DFT results

Task: estimate the transition-state theory on r²SCAN+rVV10 result for the reaction SiMe2(nBu)(NMe2) → C8H20NSi* + H* (by C-H scission; SiMe2(nBu)(NMe2) = butyl(dimethylamino)dimethylsilane) on Ru(0001) (clean surface) (in-plane cell area 1.01 nm², pressure of the gas 10 Pa) (remark: this method missed its lab check on sticking probabilities; assumes that the H is carried off; crowded by its periodic images).
Answer: log10 of the net rate per site in s⁻¹, ignoring competing reactions (150 °C) 4.3, log10 of the net rate per site in s⁻¹, ignoring competing reactions (250 °C) 4.3, log10 of the net rate per site in s⁻¹, ignoring competing reactions (350 °C) 4.2 and log10 of the net rate per site in s⁻¹, ignoring competing reactions (450 °C) 4.2

Q: What does HSE06 (partly with r²SCAN force constants) + T-matrix and Boltzmann transport give for a P-on-C substitution in β-silicon carbide (charge state +1, free-carrier scattering neglected, defect concentration 1 × 10²⁰ cm⁻³) (remark: the same calculation in r2SCAN missed its lab check on dopants that give free carriers; the defect's scattering is probably a little low; may not be converged in the phonon mesh)?
A: The lattice thermal conductivity at 300 K (free paths limited by boundaries to 20 nm) is 32.5 W/(m K), the lattice thermal conductivity at 300 K (free paths limited by boundaries to 100 nm) is 78.8 W/(m K) and the lattice thermal conductivity at 300 K (free paths limited by boundaries to 1000 nm) is 164 W/(m K).

Q: What does RPBE//rev-vdW-DF2 give for the reaction Ti(N(CH3)2)2(HCl)(NH2)Cl* → Ti(N(CH3)2)2(NH2)Cl* + HCl* on N/Ti-terminated TiN(100) (remark: freeing the products takes more than this barrier; only an estimate, as no saddle converged; a reactant or product has no intact minimum; the top lies below the separated reactants or products)?
A: The activation barrier from the adsorbed reactant is -0.14 eV.

Task: estimate the PBEsol on rescaled r²SCAN geometries result for H_i migration in Al (aluminum) in Fm-3m, No. 225 (remark: the same calculation in r2SCAN missed its lab check on activation energies).
Answer: migration barrier for diffusion in three dimensions (without zero-point energy) 0.19 eV and migration barrier for diffusion in three dimensions (with zero-point energy from r2SCAN) 0.15 eV

Q: What does TASK give for a Si dangling bond (backed by three Si, a centre of the Pb family) near the interface of SiO2 on (001) silicon (model 3) (located in Si, interface 1 at a distance of 0.9 Å) (remark: one site in one model; the same calculation in HSE06 failed its lab check)?
A: The transition level above valence band of Si (0/-1) is 0.57 eV.

Task: estimate the transition-state theory on optB88-vdW//r²SCAN+rVV10 result for the reaction O-[C5H13O2Si]* + MoF6 → O-MoF5* + [C5H13O2Si]F at a full inhibitor layer of trimethoxy(propyl)silane (bound by Si(nPr)(OMe)3 + H* → SiC5H13O2* + CH4O; 2.8 per nm²), less one molecule per cell, on amorphous SiO2 with 4.1 OH per 100 Å² of surface (in-plane cell area 1.45 nm², pressure of the gas 10 Pa) (remark: not checked against measurements; from a constrained structure, not a true saddle; one patch of a glass that a learned potential made; the slab has a lower form; with estimated vibrations).
Answer: log10 of the rate constant of the reaction from the adsorbed state in s⁻¹ (400 °C) -2.7

Q: What does r²SCAN ΔSCF on r²SCAN+rVV10 geometries give for a surface O atom (bonded to H and 2 Al; donating an H bond to O; 2.5 Å below the adsorbate-free surface's top heavy atom) beside reacted MeSO3H (split into CH3O3S (on Al) and H (on O)) on a-Al2O3 functionalized with OH at 7.2 groups/nm² (coverage = 0.90/nm2) (remark: its lab check passed, but had no case like this; one small patch, and a learned potential made the glass; the surface is metastable, as it has a lower form; other products may be lower)?
A: The core-level O 1s binding energy (from the vacuum level of the adsorbate-free surface, calibrated to one measured line) is 538.11 eV, the core-level O 1s binding-energy shift (relative to the substrate's own line) is 2.08 eV, the initial-state part of the O 1s shift (relative to the substrate's own line) is 1.52 eV and the final-state (screening) part of the O 1s shift (relative to the substrate's own line) is 0.56 eV.

Q: What does a collision-limit estimate on CCSD(T)//PBE0-D3(BJ) give for the gas-phase reaction AlCl(OiPr)2 → Al(OiPr)2 + Cl (remark: not checked against measurements)?
A: The log10 of an upper bound on the high-pressure rate constant in s⁻¹ (200 °C) is -37.2, the log10 of an upper bound on the high-pressure rate constant in s⁻¹ (300 °C) is -27.7 and the log10 of an upper bound on the high-pressure rate constant in s⁻¹ (400 °C) is -21.0.

Q: What does B2GP-PLYP-D3(BJ)//ωB97X-D3(BJ) give for the gas-phase dissociative electron attachment e⁻ + Mo(acac)2 → Mo(acac) + acac⁻ (acac: acetylacetonato) (remark: not checked against measurements; a ground state's spin is unsure)?
A: The thermochemical threshold energy at 0 K is 2.95 eV.

Q: What does r²SCAN+rVV10//rev-vdW-DF2 give for the reaction SiH2CH2CHCH2* → CH2CHCH2* + SiH2* on Si-terminated IrSi(011) (axes b < a < c) (remark: the same calculation in rev-vdW-DF2 missed its lab check)?
A: The activation barrier from the adsorbed reactant is 0.88 eV.

Q: What does ωB97M-V//ωB97X-D3(BJ) give for the gas-phase dissociation HCOCl⁺ → HCO⁺ + Cl (remark: not checked against measurements)?
A: The dissociation energy at 0 K is 0.42 eV.

Q: What does ωB97M-V//ωB97X-D3(BJ) give for the gas-phase dissociative electron attachment e⁻ + TiCp(OMe)3 → TiCp(OMe)2 + OCH3⁻ (remark: not checked against measurements)?
A: The thermochemical threshold energy at 0 K is 1.89 eV.

Task: estimate the r2SCAN result for a Ru-on-Al substitution in zinc-blende aluminum arsenide in F-43m, No. 216 (in the q = +1 charge state).
Answer: displacement of Ru from the lattice site 0.01 Å

Q: What does r²SCAN+rVV10//rev-vdW-DF2 give for the surface reaction Ir(CH3C(O)CHC(CH2)O)(ads) → Ir(ads) + CH3C(O)CHC(CH2)O(ads) on IrAl(110), Al/Ir-terminated (remark: this method puts whole depositions too far uphill)?
A: The reaction energy (each species adsorbed separately) is 0.12 eV.

Task: estimate the transition-state theory on r²SCAN+rVV10 result for the reaction H2 → H* + H* on Cu(110) (clean surface) (in-plane cell area 1.08 nm², pressure of the gas 10 Pa) (remark: this method missed its lab check on barriers).
Answer: Arrhenius activation energy of the reaction from the adsorbed state (250 °C) 0.37 eV, log10 of the prefactor of the reaction from the adsorbed state in s⁻¹ (250 °C) 12.6, log10 of the rate constant of the reaction from the adsorbed state in s⁻¹ (250 °C) 9.1, log10 of the reverse rate constant in s⁻¹ (250 °C) 5.0 and log10 of the reaction probability per collision (250 °C) -4.4

Task: estimate the B2GP-PLYP-D3(BJ)//ωB97X-D3(BJ) result for the gas-phase dissociative electron attachment e⁻ + TiOI2 → TiI2 + O⁻ (remark: not checked against measurements).
Answer: thermochemical threshold energy at 0 K 5.48 eV

Task: estimate the RPBE on r²SCAN geometries result for one impact of a neutral 35 eV Ar atom on Si(100)-(2×1), with one Cl on each dimer atom (incident along the normal, on a line that passes 1.91 Å from Si 1.2 Å below the top and 0.14 Å from Si 2.5 Å below the top, slab at 0 K, at the moment of the greatest force on the projectile) (remark: not checked against measurements; one trajectory, not a mean).
Answer: potential energy (relative to the slab at rest and the projectile far away) 18.76 eV

Task: estimate the r²SCAN-D4/SMD//B3LYP-D4 result for the aqueous scission of the silicon–oxygen bond in Si(OSiH3)2(OH)-OH (a molecular model for SiO2) by HF in the presence of H3O⁺ (associative mechanism, 3 additional explicit waters, preformed etchant complex at 1 mol/L) (remark: this method missed its lab check; the change with temperature is unreliable).
Answer: log10 of the Eyring rate per bond in s⁻¹ (80 °C, 1 mol/L of preassociated etchant) 1.5

Task: estimate the PBE0-D3(BJ)//ωB97X-D3(BJ) result for the dissociation of gaseous Ni(CO)(N2) into Ni(N2) and CO (remark: not checked against measurements).
Answer: bond dissociation energy at 0 K 2.32 eV

Q: What does HSE06 on r²SCAN geometries give for an H atom (neighbours Ga at 1.60 Å (which has 3 O), In at 1.94 Å (4 O); nearest O at 2.58 and 2.74 Å) at an O vacancy holding one H (charge +1; as H on metal; the missing O was bonded to 2 In and 1 Ga; nearest metals Ga at 1.7 Å, In at 2.1 Å, In at 2.8 Å, Ga at 3.1 Å and Ga at 3.2 Å) in amorphous In-Ga oxide (In:Ga = 1:1) (remark: such values missed their lab check, which had only other elements; a learned potential made the glass)?
A: The quadrupole coupling C_Q of ²H is 0.084 MHz and the field-gradient asymmetry η is 0.22.

Task: estimate the r2SCAN result for an O atom (bonded to 3 In and 1 Ga; 3.31 Å from the defect) at interstitial H (charge -1; as H on metal; nearest metals Ga at 1.6 Å, Ga at 2.1 Å, Ga at 3.1 Å, In at 3.2 Å and In at 3.2 Å) in In-Ga-Zn oxide (amorphous, 3:1:1 metal atomic ratio) (remark: such values missed their lab check; a learned potential made the glass; usually not the lowest form at this charge).
Answer: quadrupole coupling C_Q of ¹⁷O 2.77 MHz and field-gradient asymmetry η 0.51

Task: estimate the r2SCAN result for a C dangling bond (backed by three Si) with added NH2 near the interface of SiO2 on the polar faces of 4H-SiC (0.9 Å into the 4H-SiC from interface 2, the C face, (000-1), of 4H-SiC against SiO2) (remark: one site in one model; the site was built around H, so may be tight; a lower structure may be missing; not checked against measurements).
Answer: passivation reaction energy (negative if exothermic) exchanging atoms with N2 molecules and H2 molecules (Fermi level at mid-gap of 4H-SiC) -1.26 eV and passivation reaction energy (negative if exothermic) from NH3, releasing 1/2 H2 (Fermi level at mid-gap of 4H-SiC) -0.27 eV

Task: estimate the transition-state theory on rev-vdW-DF2//r²SCAN+rVV10 result for the reaction MoCp2H2 → MoH(C5H5)2* + H* (MoCp2H2 = bis(cyclopentadienyl)dihydridomolybdenum) on pristine C54-TiSi2(001) (in-plane cell area 1.57 nm², pressure of the gas 10 Pa) (remark: this method missed its lab check on sticking probabilities; a higher saddle may lie on the way; a structure isn't fully relaxed; assumes that the H is carried off; the adsorbed molecule has a nearly broken bond; the slab has a lower form).
Answer: log10 of the net rate per site in s⁻¹, ignoring competing reactions (150 °C) 4.2, log10 of the net rate per site in s⁻¹, ignoring competing reactions (250 °C) 4.2, log10 of the net rate per site in s⁻¹, ignoring competing reactions (350 °C) 4.1 and log10 of the net rate per site in s⁻¹, ignoring competing reactions (450 °C) 4.1

Task: estimate the unimolecular rate theory on ωB97M-V//PBE0-D3(BJ) result for gaseous Zn(C2H5)(acac) (10 Pa in 100 Pa of N2, acac: acetylacetonate) (remark: this method missed its lab check on main-group rates).
Answer: log10 of the total one-step unimolecular decomposition rate in s⁻¹ (100 °C) -15.8, log10 of the total one-step unimolecular decomposition rate in s⁻¹ (200 °C) -9.8, log10 of the total one-step unimolecular decomposition rate in s⁻¹ (300 °C) -5.8, log10 of the total one-step unimolecular decomposition rate in s⁻¹ (400 °C) -2.6 and temperature at which the total one-step unimolecular decomposition rate reaches 0.01 s⁻¹ 420 °C